First-principles data

BaBF10P [P-62m] by r2SCAN meta-GGA (remark: has imaginary modes) => high-frequency relative permittivity 1.85, index of refraction 1.36, birefringence δ 0.003, optical reflectivity at photon energies below E_g 0.023, electronic polarisability 10.2 Å³ per formula unit, highest longitudinal-optic (LO) polar mode frequency 1133 cm^-1